Simulation summary

| crystal | space group | case | theory | maximum atom-resolved spin moment [μ_B] |
|---|---|---|---|---|
| CdZnSe2 | R3m | neutral vacant Zn site, 28-atom cell | GGA-PBE | 0.000 |